Task: estimate the HSE06-D3(BJ)//r2SCAN+rVV10 with a ωB97M-V cluster correction result for the reaction O-H* + Ti(C5Me5)(OMe)3 → O-Ti(OMe)3* + C5Me5H (first ligand exchange) on (101)-oriented alpha-cristobalite SiO2 with a silanol number of 4.9 OH/nm2 (all single silanols) (1.63 nm² cell) (remark: r2SCAN+rVV10 missed its lab check on barriers).
Answer: barrier height ΔE‡ referenced to the adsorbed reactant state 1.46 eV, energy of the transition state with respect to the infinitely separated reactants 0.12 eV and Ea,rev (from adsorbed products) 0.96 eV